PBEsol gives Ti5VCrBi (Pmm2) a volume of 16 Å³ per atom.

r2SCAN predicts that B1 Co2 Ga1 (Cmcm) has a volume of 10 Å³ per atom.

r2SCAN gives HfTc3O8 (Cm) a volume of 11 Å³ per atom.

r²SCAN+rVV10 gives Rh2 Ru1 Te6 (Pnma) a volume of 24 Å³ per atom.

r²SCAN+rVV10 gives Zr3MoN5 (P-1) a volume of 12 Å³ per atom.

r2SCAN gives Pd1 Si6 (P21/m) a volume of 19 Å³ per atom.

r2SCAN predicts that Fe2RhGe (F-43m) has a volume of 13 Å³ per atom.

r2SCAN gives N5 Sc1 Ti3 (P-1) a volume of 11 Å³ per atom.